Calculated properties

## YTi₂Ge₂ (I4/mmm)
r2SCAN results
avg. Bader charge (Y): 1.67 e
avg. Bader charge (Ti): 0.95 e
avg. Bader charge (Ge): -1.79 e

## C4H8CdF4MoN2O4 (P3221)
r2SCAN+rVV10 results
avg. Bader charge (N): -1.31 e
avg. Bader charge (H): 0.40 e
avg. Bader charge (Cd): 1.42 e
avg. Bader charge (Mo): 2.94 e
avg. Bader charge (C): 0.55 e
avg. Bader charge (O): -1.06 e